Simulation summary

Pt₃Ba₂SbO₁₂ in R3̄m / r2SCAN / average spin moment per Pt atom including induced moments 1 Bohr magnetons
Mg₁₂Ce in I4/mmm / r2SCAN / NN Mg–Mg separation 2.95 Å / shortest Ce–Mg bond length 3.63 Å
FeNa₂Cl₄ in Pbam / r2SCAN+U shifted to the HSE06 gap / refractive index n (λ → ∞) 1.71 / ε_inf 2.94 / index of refraction n for 589 nm light 1.74 / long-wavelength refractive-index anisotropy 0.017 / birefringence value (Δn) at λ = 589 nm 0.020 / V-number 37
ZrSrGe₂O₇ in C2 / r2SCAN / abs(CQ) for Zr 29.5 MHz / highest Zr NQR frequency 8.75 MHz / Vzz(Ge) 6.17 ×10²¹ V/m² / asymmetry parameter η of the Ge EFG tensor 0.86 / abs(CQ) for Ge 29.3 MHz / highest Ge NQR frequency 4.57 MHz
NiCo₃B₄ in Pm / r2SCAN / Vzz(Ni) 1.07 ×10²¹ V/m² / asymmetry parameter η of the Ni EFG tensor 0.29 / abs(CQ) for Ni 4.19 MHz / highest Ni NQR frequency 2.12 MHz
InPdTi₂ in P4/mmm / r2SCAN / average net Bader charge per Ti atom 1.12 e / average net Bader charge per Pd atom -1.38 e / average net Bader charge per In atom -0.85 e
Cu₂Ca₃Ge₃ in Cmcm / r2SCAN / elastic constant C44 38.5 GPa / elastic constant C55 51.6 GPa / elastic constant C66 46.7 GPa
C₆H₁₀CuN₈O₆ in P1̄ / r2SCAN+rVV10 / magnetisation μ0M 0.042 T
PbLi₂I₄ in C2/m / r2SCAN+rVV10 / me* along b 0.20 m0 / electron effective mass at 5° from the a axis 0.48 m0 / electron effective mass at 5° from the normal to the ab plane 1.1 m0
Mg2Pd2Au in Cmc21 / r2SCAN / shortest Mg–Pd bond length 2.63 Å / shortest Mg–Au bond length 2.73 Å
HfZnTeO₆ in P3̄1c / r2SCAN / average net Bader charge per Zn atom 1.46 e / average net Bader charge per Hf atom 2.72 e / average net Bader charge per Te atom 3.41 e / average net Bader charge per O atom -1.27 e
InAuI₄ in I4̄ / r2SCAN+rVV10 / n-type DOS effective mass 0.37 m0 / effective density of states in the conduction band at 300 K 5.7e+18 per cm³ / E_CB2 − E_CB1 1.19 eV / mh 1.3 m0 / DOS effective mass m*_DOS (holes) 2.7 m0 / effective density of states at the valence band edge at 300 K 1.1e+20 per cm³
CdHgS₂ in P3m1 / r2SCAN + SOC / SOC-induced valence-band spin splitting 7 meV / valence-band spin-splitting coefficient α 0.33 eV Å / SOC-induced conduction-band spin splitting 0.00 meV / CB spin-splitting coefficient α 0.17 eV Å
PtBa₂Si₃ in Fmmm / r2SCAN / interband part of Im ε(ω) at a photon energy of 3 eV 11 / interband part of Im ε(ω) at a photon energy of 5 eV 6.0
Pt₂AgF₁₁ in I4/mcm / r2SCAN / maximum ρλ over the transport axes 140 ×10⁻¹⁶ Ω m² / degree of transport spin polarisation -100 %
Sr3Fe2Ge3O12 in Ia-3d / r2SCAN+U / Vzz(Ge) -3.04 ×10²¹ V/m² / asymmetry parameter η of the Ge EFG tensor 0.01 / abs(CQ) for Ge 14.4 MHz / highest Ge NQR frequency 2.40 MHz / Vzz(O) 10.6 ×10²¹ V/m² / asymmetry parameter η of the O EFG tensor 0.32